First-principles data

With r2SCAN+rVV10, we obtain for CoCp2 adsorbed on Ge(100)-(2×1), with one H on each dimer atom (coverage 0.78 per nm², intact) (remark: the gap nearly closes, so it's sensitive to the cell and method) a shortest nonbonded distance from adsorbate Co to surface H of 3.29 Å, a largest change in Co-C bond length on adsorption of -0.050 Å and a largest change in C-C bond length on adsorption of -0.027 Å.